At the PET-MAD-S 1.6 (machine-learned potential) level, AgCu2Al [R-3m] (remark: without LO-TO splitting) shows a highest phonon wavenumber at q = 0 (without LO–TO splitting) of 298 1/cm.
At the PBE+D3(BJ) level, rhombohedral WS2 (-3.6% (0001) biaxial strain, out-of-plane dimension fixed) shows an electron effective mass of 0.41 m_0.
At the r2SCAN level, TaTi4C5 [R-3m] (-1.5% uniaxial strain along [0001]) shows a computed energy gap of 0.00 eV.
At the r2SCAN level, zinc-blende MnN [F-43m] (+2% biaxial strain in the (110) plane) (remark: without LO-TO splitting) shows a highest phonon wavenumber at q = 0 (without LO–TO splitting) of 556 1/cm.
According to PBE, TaCrMoC3 [P3m1] (-2% (0001) biaxial strain) has a relative change in the (0001) interplanar spacing of 1.840 %.
According to LDA, Zr2S3Se [P3m1] (remark: without LO-TO splitting) has a highest phonon wavenumber at q = 0 (without LO–TO splitting) of 344 1/cm.
At the PBE level, Cu3Au-type Pt3Sn (under 2.5 GPa) shows a lowest optical-branch frequency at the BZ center (negative for an imaginary mode) of 87.36 1/cm.
At the HSE06@PBE level, K2BrI [P4/mmm] ([100]–[001] shear strain: +4.5%) shows a computed minimum vertical band gap of 4.244 eV.